Computed values

ScIn2Al3Mg3O12 (Cm)
functional: DFT-PBEsol
energy of mixing from InAlMgO4 and ScAlMgO4 in the R3m structure: 12.16 meV/atom